DFT results

According to PET-OMat-S (machine-learned potential), Ge3SeTe2 [#156] has a lowest ω_opt(Γ) (< 0 if imaginary) of 45.73 cm^-1.
According to SevenNet-l3i5 (machine-learned potential), Mn2AlGe [I4mm] (-1% uniaxial strain along [110]) has a cell volume per atom of 14.0 Å^3/atom.
According to HLE16, MgO [#156] (+3.6% shear strain between [1-100] and [11-20]) has an average high-frequency dielectric constant of 2.461 and a static refractive index n(0) averaged over directions of 1.569. As measured, unstrained MgO (Fm-3m) has an electronic permittivity of 3.01 (single crystal, two-oscillator Lorentz fit, IR reflectance dispersion analysis) and a refractive index of 1.74 (at 589 nm).
According to HSE06, BaSiF6 [#225] (+4.5% biaxial strain in the (001) plane, other dimensions held) has a calculated energy gap of 8.58 eV.
According to PBEsol, Mg2SeTe [P4/mmm] has a bulk elastic modulus of 56 GPa.
According to HSE06, Ca2SF2 [#164] has a calculated smallest direct gap of 4.705 eV.
At the PBEsol level, La4Ba3Se9 [#146] shows a calculated energy gap of 1.99 eV.
According to MS0, Tl2Mg6N [#225] has an E_form of -0.31 eV per atom.
According to PBEsol, Co2MoHf2Ta [#42] has an E_form of -0.23 eV per atom.
At the r2SCAN+SOC level, InScSe2 [#38] (on the lattice of PrInSe2) shows a calculated energy gap of 0.00 eV.
At the r²SCAN level, Ag4Au3 [#71] (+3.6% uniaxial strain along [010], other dimensions held) shows a D(E) averaged from about 0.2 eV below to about 0.2 eV above EF of 0.236 states/eV per atom, an E_strained − E_unstrained of 9.597 meV atom⁻¹ and a uniaxial stress σ (positive in tension) of 4.740 GPa.
According to SCAN, Ta2LuYO8 [#5] (remark: doubtful) has a conduction-band effective mass of 1.40 m₀.